Calculated properties

At the r2SCAN+rVV10 level, tetragonal Ag2 Mg1 Sn1 Te4 (I$\bar{4}$2m, #121) shows a bulk over shear modulus of 3.52, a longitudinal sound speed of 3.29 km/s, a transverse sound speed of 1.49 km/s, a mean sound speed of 1.68 km/s, a Debye temperature of 156 K and a minimum lattice thermal conductivity of 0.34 W/(m K).

At the r2SCAN level, tetragonal Ge2 O1 Sc2 Y2 (I4/mmm, #139) shows a states at the Fermi level per eV per atom of its element (Y 4d) of 0.45, a states at the Fermi level per eV per atom of its element (Sc 3d) of 0.57, a states at the Fermi level per eV per atom of its element (Ge 4s) of 0.005, a states at the Fermi level per eV per atom of its element (Ge 4p) of 0.14 and a states at the Fermi level per eV per atom of its element (O 2p) of 0.032.